[GGA-PBEsol] SrPd2SiAs [I4mm, tetragonal], in the unit cell of SrPd2SiP: minimum optical phonon frequency ω_min at the Γ point (imaginary modes negative) = 89.92 cm^-1